Computed values

compound  case  theory  remark  result
SiCl⁻ + I dissociation channel of isolated SiClI⁻  -  ωB97M-V//ωB97X-D3(BJ)  not checked against measurements  energy of dissociation at 0 K 3.23 eV
Mo self-diffusion along the coincidence interface of Mo(110) with Ti(0001)  heterointerface cell of 15:14 surface cells at 0.4°, Ti lattice strained to fit by 1.4% and -0.6%  DFT (PBEsol)  the same calculation in r2SCAN missed its lab check; an idealized interface; may depend on the cell's width; metastable, as the host can rebuild around the defect; the interface's composition is only metastable; not relaxed in its magnetic state  SIA formation energy of Mo -1.04 eV
nitrogen-on-oxygen substitutional defect in InGaZnO4 (amorphous, low density, 5.53 g/cm³)  at an O site with original bond lengths of 1.84 and 1.87 Å (Zn–O) and 2.11 Å (In–O)  hybrid DFT (HSE06)  a learned potential made the glass; not checked against measurements, and a related check on crystals missed; the RPA puts such levels lower in energy; one site in one model; may include the glass's own relaxation  (-1/+1) transition level below the conduction band 0.69 eV
unsupported (011) nanosheet comprising 7 cationic layers of orthorhombic Pca21-HfO2  c as the polar axis, unpassivated  r²SCAN+rVV10  not checked against measurements; it may have no barrier to the lower form; only metastable  average bond length d_avg of O coordinated to 2 metal atoms at the surface with negative polarization charge 2.00 Å; mean atoms-in-molecules (AIM) charge per O atom bonded to 2 cations at the negative (P−) polar face -1.25 e; average bond length d_avg of O coordinated to 3 metal atoms at the surface with negative polarization charge 2.11 Å; mean atoms-in-molecules (AIM) charge per O atom bonded to 3 cations at the negative (P−) polar face -1.31 e